Crystal  Case  Method  Remark  ΔΦ_Bn (doped − undoped) [eV]
Si→In substitution at the NiSi(001)/Si(001) junction interface  areal density 0.56 × 10¹⁴ cm⁻²  r²SCAN  an idealized interface; this method failed its lab check  -0.02